Simulation summary

Task: estimate the r2SCAN+rVV10 result for WMoSe2S2 [Pm].
Answer: volumetric mass density 7.18 g/cm3, energy relative to competing phases 22 meV atom⁻¹ and cohesive energy per atom 5.12 eV per atom

Q: What does r2SCAN+rVV10 give for In₂TeS₅ [Pnma]?
A: The cell volume per atom is 23.9 Å^3/atom.

Q: What does r²SCAN give for NiBiPb₆TlSi₆O₂₁ [R32]?
A: The volumetric mass density is 6.97 g/cm3, the energy relative to competing phases is 30 meV atom⁻¹ and the cohesive energy per atom is 5.29 eV per atom.

Task: estimate the r²SCAN result for Sr₄GeSiB₄O₁₄ [P1].
Answer: static εr 8.2

Q: What does a model fitted to full electron-phonon transport (PBEsol, on bands fitted to HSE06's) give for Tm3Ag3Sb4 [I-43d] (carriers: holes)?
A: The maximum power factor S²σ with holes as carriers is 21 μW/(cm K²).

Task: estimate the r²SCAN result for ZnBe₂As₂ [P4̄m2].
Answer: E_f -0.17 eV per atom

Task: estimate the r2SCAN+rVV10 result for Bi₃TeSe₆ [P2₁/m].
Answer: current spin polarization (I_maj − I_min)/(I_maj + I_min) 0.00 %, square root of the Fermi-surface average of v_F² 8.64 10⁵ m/s, ωp,min over all directions 0.16 eV, resistivity scaling figure of merit ρ0 × λ 134.2 10⁻¹⁶ Ω m², best-axis resistivity scaling figure of merit ρ0 × λ 45.3 10⁻¹⁶ Ω m² and plasma frequency ωp along a 0.25 eV

Q: What does r²SCAN give for Pt₂Os₆CaSrSb₂₄ [R3̄] (temperature: 300)?
A: The c-axis phonon thermal conductivity κph at T = 300 K (Boltzmann transport equation, r²SCAN meta-GGA) is 0.85 W/(m·K).

Q: What does HSE give for TeO₂ [P3₁21]?
A: The static εr is 14.9.
As measured, TeO2 (paratellurite, P41212) has a static permittivity of 23.44 (single crystal, 300 K).

Task: estimate the r²SCAN result for TlAsO2 [Pbcm].
Answer: cell volume per atom 20.2 Å^3/atom

Q: What does r²SCAN give for Sm2MnN2 [I4/mmm]?
A: The elastic shear modulus is 93 GPa and the E-modulus is 225 GPa.

Task: estimate the r2SCAN+rVV10 result for GaAsHBr [P3m1].
Answer: volumetric mass density 4.16 g/cm3, energy relative to competing phases 25 meV atom⁻¹ and cohesive energy per atom 2.90 eV per atom

Q: What does r²SCAN give for PaC [Fm3̄m]?
A: The volumetric mass density is 12.27 g/cm3, the energy relative to competing phases is -52 meV atom⁻¹, the cohesive energy per atom is 7.57 eV per atom and the D(EF) is 0.77 per eV per atom.

Task: estimate the HSE result for wurtzite AlSb [P6₃mc] (temperature: 300).
Answer: lattice thermal conductivity along the most conductive direction at 300 K from the Boltzmann transport equation with HSE06 49.49 W/(m·K), isotopically pure mean κL at 300 K (HSE06, BTE) 51.22 W/(m·K), four-phonon scattering rate normalized to the total rate for heat-carrying phonons at 300 K (BTE at the HSE06 level) 22.9 %, phonon mean free path at 50% cumulative lattice thermal conductivity at 300 K (BTE, HSE06) 289.2 nm, κL along a at 300 K (HSE06, BTE) 49.49 W/(m·K) and κph,b (300 K, HSE06 BTE) 49.49 W/(m·K)
Experimentally, AlSb (sphalerite, F-43m) has a thermal conductivity of 60 W/(m K) (300 K).

Q: What does HSE give for Ga₄AsP₃ [P4̄3m]?
A: The calculated band gap Eg is 1.94 eV.
When GaP0.75As0.25 (alloy, F-43m) is measured, the band gap is 2.12 eV (300 K, indirect, single-crystal epitaxial film, optical measurement).

Task: estimate the r²SCAN result for WHfCs₂B₂O₉ [Pna2₁].
Answer: total magnetic moment per atom 0.00 μB/atom